Calculated properties

tetragonal In1 Ru2 Ta1 (space group P4/mmm, #123)
functional: DFT-r2SCAN
average interband ε₂ between 800 and 2500 nm: 16

monoclinic As1 Ge1 S2 Th4 (space group P2/m, #10)
functional: r2SCAN+rVV10
average interband ε₂ between 800 and 2500 nm: 26

tetragonal Ge2 Ir2 Sm1 (space group P4/nmm, #129)
functional: DFT-r2SCAN
average interband ε₂ between 800 and 2500 nm: 32

monoclinic Ge1 Se1 Te2 Y4 (space group P2/m, #10)
functional: r2SCAN+rVV10
average interband ε₂ between 800 and 2500 nm: 7.5

tetragonal Au1 Cu2 Ge1 Se4 (space group I-42m, #121)
functional: DFT-r2SCAN
average interband ε₂ between 800 and 2500 nm: 7.8

Mg2Rh5SnB2 (space group P4/mbm)
functional: DFT-r2SCAN
average interband ε₂ between 800 and 2500 nm: 34

monoclinic Ca2 P1 Pt2 (space group C2/c, #15)
functional: DFT-r2SCAN
average interband ε₂ between 800 and 2500 nm: 21

orthorhombic B2 Ir7 Sc3 (space group Cmmm, #65)
functional: DFT-r2SCAN
average interband ε₂ between 800 and 2500 nm: 27

TaWTe4 (space group Cm)
functional: r2SCAN+rVV10
average interband ε₂ between 800 and 2500 nm: 16

Ni2NbGa (space group P63/mmc)
functional: DFT-r2SCAN
average interband ε₂ between 800 and 2500 nm: 23

tetragonal In1 Mg14 Sn1 (space group P4/mmm, #123)
functional: DFT-r2SCAN
average interband ε₂ between 800 and 2500 nm: 60

cubic SnP
functional: DFT-r2SCAN
average interband ε₂ between 800 and 2500 nm: 0.18

tetragonal Au4 Cu1 Pd5 (space group P4/mmm, #123)
functional: DFT-r2SCAN
average interband ε₂ between 800 and 2500 nm: 27

tetragonal As1 Ca1 P1 Pd2 (space group I4mm, #107)
functional: DFT-r2SCAN
average interband ε₂ between 800 and 2500 nm: 14

YMoN2 (space group Pnma)
functional: DFT-r2SCAN
average interband ε₂ between 800 and 2500 nm: 12

HfPtIn (space group P-62c)
functional: DFT-r2SCAN
average interband ε₂ between 800 and 2500 nm: 22